Computed values

| Crystal | Case | Method | Remark | Result |
|---|---|---|---|---|
| gaseous GeH2Et2 | name: diethylgermane | binary-encounter-Bethe (BEB) theory on Hartree-Fock orbitals with an ωB97M-V threshold | this method missed its lab check | maximum of the total ionization cross section σ_ion(E) for electron collisions 15.2 Å² |
| bare GaSb(110) | etch step CH3Cl(g) → CH3 (on 1 Sb) + Cl (on 1 Ga) (CH3Cl breaking its C-Cl bond), 1.58 nm² cell | r2SCAN+rVV10 | - | difference in outward supercell dipole between the transition state and the starting surface (TS minus surface) 0.05 e Å; outward dipole moment of the cell with the products adsorbed, relative to the unreacted surface -0.11 e Å |